Formula; System; Theory; Remark; d_min(O–Si), adsorbate O to surface Si [Å]
O* on Si-terminated PtSi(011) (b < a < c) pre-covered with 15.8 Si nm⁻²; lateral cell area: 1.58 nm²; rev-vdW-DF2; the search may have missed a lower arrangement of the layer; 1.66